crystal & functional & remark & bond dissociation enthalpy (BDE) at 298 K [kJ/mol] \\
\hline
the gas-phase reaction Mn(CF3)(CO)5 → Mn(CF3)(CO)4 + CO & r²SCAN-D4//PBE0-D3(BJ) & this method missed its lab check & 161.5 \\